{"compound": "SnBrI", "space_group": "Pnma", "method": "optB88-vdW", "remark": "doubtful", "electron effective mass [m_0]": 0.44}
{"compound": "calcium astatide", "space_group": "P-3m1", "system": "+3% (0001) biaxial strain, out-of-plane dimension fixed", "method": "rev-vdW-DF2", "electron effective mass [m_0]": 0.21}
{"compound": "Cs6RbKAg4P4", "space_group": "Cm", "method": "DFT-LDA", "remark": "doubtful", "electron effective mass [m_0]": 0.38}
{"compound": "MgHg2Be2Te5", "space_group": "I-4m2", "method": "DFT (r2SCAN)", "electron effective mass [m_0]": 0.12}
{"compound": "C6H6IP", "space_group": "P21/m", "system": "at 2 GPa", "method": "HLE16", "electron effective mass [m_0]": 1.97}
{"compound": "4H-gallium selenide", "system": "[11-20]–[0001] shear strain: +3.6%", "method": "rev-vdW-DF2", "electron effective mass [m_0]": 0.10, "measured": "unstrained GaSe (hexagonal, P63/mmc): electron mass 1.6 m_e (along c)"}
{"compound": "willemite-II silicon nitride", "system": "(001) in-plane biaxial strain of +1.5%", "method": "DFT-LDA", "electron effective mass [m_0]": 0.57, "measured": "Si3N4 (amorphous): electron mass 0.5 m_e (film, approximate value)"}
{"compound": "NaSrRhF6", "space_group": "P312", "system": "(0001) in-plane biaxial strain of +2.4%", "method": "TASK", "remark": "doubtful", "electron effective mass [m_0]": 6.86}
{"compound": "C4H6N4O3Se2", "space_group": "P-1", "method": "r²SCAN+D3(BJ)-ATM", "electron effective mass [m_0]": 2.85}
{"compound": "nitrogen", "space_group": "P-1", "system": "uniaxial strain ∥ [010]: +1.5%", "method": "HSE06+D3(BJ)", "electron effective mass [m_0]": 1.21}
{"compound": "α-NiMoO4", "space_group": "C2/m", "system": "+0.8% biaxial strain in the (100) plane", "method": "DFT (PBEsol)", "electron effective mass [m_0]": 1.84}
{"compound": "HfSn2GeO8", "space_group": "Cmmm", "method": "MS2", "electron effective mass [m_0]": 0.27}
{"compound": "tetragonal CaTiO3", "space_group": "I4/mcm", "method": "DFT (r2SCAN)", "remark": "doubtful", "electron effective mass [m_0]": 0.84}
{"compound": "Rb2TiWN4", "space_group": "I-4", "system": "(001) in-plane biaxial strain of +2%", "method": "SCAN+rVV10", "electron effective mass [m_0]": 0.53}
{"compound": "Ag2ZnSiSSe3", "space_group": "Cm", "method": "hybrid DFT (HSE06)", "electron effective mass [m_0]": 0.17}
{"compound": "BaAl2SnO6", "space_group": "R-3", "system": "lattice fixed to that of BaAl2PbO6", "method": "HLE16", "electron effective mass [m_0]": 0.58}
{"compound": "MoAlF6", "space_group": "Fm-3m", "method": "DFT (r2SCAN)", "remark": "doubtful", "electron effective mass [m_0]": 1.15}
{"compound": "C3H12GaN", "space_group": "R3m", "system": "at a pressure of 4 GPa", "method": "r²SCAN+D3(BJ)", "remark": "doubtful", "electron effective mass [m_0]": 1.66}
{"compound": "dry ice (carbon dioxide)", "system": "at a pressure of 6 GPa", "method": "DFT-LDA", "electron effective mass [m_0]": 0.90}
{"compound": "SiSSe", "space_group": "P21/c", "system": "uniaxial strain ∥ [001]: -2%", "method": "rev-vdW-DF2", "remark": "doubtful", "electron effective mass [m_0]": 0.69}
{"compound": "B3P2As", "space_group": "P3m1", "method": "GFN1-xTB (tight binding)", "electron effective mass [m_0]": 0.46}
{"compound": "Zn7HgSe7Te", "space_group": "P3m1", "system": "uniaxial strain ∥ [0001]: -2%", "method": "DFT (PBEsol)", "electron effective mass [m_0]": 0.07}
{"compound": "C4H4Cl2", "space_group": "P-1", "method": "vdW-DF-cx", "electron effective mass [m_0]": 1.49}
{"compound": "RbHg2GaTe4", "space_group": "I222", "method": "hybrid DFT (HSE06)", "electron effective mass [m_0]": 0.23}
{"compound": "RbAlSe2O8", "space_group": "P-3m1", "system": "at a pressure of 12 GPa", "method": "DFT (PBEsol)", "electron effective mass [m_0]": 0.52}
{"compound": "C7H5IO2", "space_group": "P21", "system": "at a pressure of 3 GPa", "method": "r²SCAN+D3(BJ)", "remark": "doubtful", "electron effective mass [m_0]": 2.14}
{"compound": "MgHgS2", "space_group": "P3m1", "system": "at a pressure of 2 GPa", "method": "DFT-LDA", "electron effective mass [m_0]": 0.10}
{"compound": "GaAl6Sb4As3", "space_group": "R3m", "method": "DFT (PBEsol)", "remark": "doubtful: the gap is so narrow that the bands may be inverted", "electron effective mass [m_0]": 0.07}
{"compound": "zirconium titanate", "space_group": "P2/c", "system": "-3% (010) biaxial strain, out-of-plane dimension fixed", "method": "DFT (r2SCAN)", "electron effective mass [m_0]": 1.89}
{"compound": "C4H6I2N2Zn", "space_group": "Cmcm", "system": "at 2 GPa", "method": "HSE06+D3(BJ)", "electron effective mass [m_0]": 1.00}
{"compound": "Ga5Al2Sb7", "space_group": "I-4m2", "method": "DFT (PBEsol)", "electron effective mass [m_0]": 0.02}
{"compound": "C4H12F4O2Se2Sn2", "space_group": "P-1", "system": "at a pressure of 2 GPa", "method": "SCAN+rVV10", "electron effective mass [m_0]": 1.33}